hexagonal MnBe2 [P6_3/mmc], (10-11) surface, MnBe-terminated, with Be beneath by DFT (r2SCAN) -> electron work function 4.56 eV
monoclinic Ca4Pd4Si3 [C2/c], (100) surface, Ca-terminated, with Pd beneath by DFT (r2SCAN) -> electron work function 2.84 eV
tetragonal Ho2Pd2In [P4/mbm], (100) surface, In-terminated, with Pd beneath by DFT (r2SCAN) -> electron work function 4.15 eV
CaY4Bi5 [Immm], (001) surface, ending in CaBi over Y by r2SCAN+rVV10 -> electron work function 4.38 eV
La2Pd2In [P4/mbm], (100) surface, ending in Pd over La by DFT (r2SCAN) -> electron work function 3.35 eV
orthorhombic W2RhIr5 [Amm2], (001) surface, terminated by 2 Ir, with WRh beneath by DFT (r2SCAN) -> electron work function 5.13 eV
orthorhombic Sr2Pt2Ge [Fdd2], (010) surface, Sr-terminated, with 2 Pt beneath by DFT (r2SCAN) -> electron work function 2.16 eV
ErRh2Si2 [I4/mmm], (001) surface, ending in Er over Si by DFT (r2SCAN) -> electron work function 2.84 eV
GdPd2Si [Pnma], (100) surface, ending in Gd over Si by DFT (r2SCAN) -> electron work function 2.85 eV
orthorhombic ErAuAl [Pnma], (100) surface, Er-terminated, with Al beneath by DFT (r2SCAN) -> electron work function 2.72 eV
tetragonal Hf2NbSb [P4/mmm], (001) surface, terminated by a half layer of Sb, with Hf beneath by DFT (r2SCAN) -> electron work function 4.77 eV
tetragonal LaRhIn5 [P4/mmm], (100) surface, terminated by a half layer of In, with LaRhIn2 beneath by DFT (r2SCAN) -> electron work function 3.94 eV
hexagonal TiPdAl [P6_3/mmc], (0001) surface, terminated by a half layer of Ti, with PdAl beneath by DFT (r2SCAN) -> electron work function 3.58 eV
rhombohedral BaHf4S8 [R-3m], (0001) surface, terminated by a half layer of Ba, with 4 S beneath by r2SCAN+rVV10 -> electron work function 1.92 eV
hexagonal LuAuSi [P-6m2], (10-10) surface, Au-terminated, with Si beneath by DFT (r2SCAN) -> electron work function 4.04 eV
Sc3PN [Cmcm], (100) surface, ending in Sc3PN over Sc3PN by DFT (r2SCAN) -> electron work function 2.98 eV
NiAs-type IrSn [P6_3/mmc], (10-10) surface, Sn-terminated, with 2 Ir beneath by DFT (r2SCAN) -> electron work function 4.50 eV
Tb2Rh3Sn5 [Cmc21], (001) surface, ending in Sn (out of RhSn) over TbRh by DFT (r2SCAN) -> electron work function 3.77 eV
cubic Co21Ge2B6 [Fm-3m], (100) surface, terminated by 2 Ge, with B beneath by DFT (r2SCAN) -> electron work function 4.73 eV
hexagonal CaAuSb [P6_3mc], (10-10) surface, AuSb-terminated, with 2 Ca beneath by DFT (r2SCAN) -> electron work function 4.02 eV
half-Heusler TaRhSn, (331) surface, terminated by a half layer of Ta, with Rh beneath by DFT (r2SCAN) -> electron work function 4.46 eV
tetragonal HfZr4TiSi4 [P4/m], (110) surface, Zr-terminated, with HfTi beneath by DFT (r2SCAN) -> electron work function 3.93 eV
orthorhombic Ba3Ag [Cmcm], (021) surface, Ba-terminated, with Ag beneath by DFT (r2SCAN) -> electron work function 2.34 eV
SrFe2As2 [I4/mmm], (103) surface, ending in Fe over As by DFT (r2SCAN) -> electron work function 3.78 eV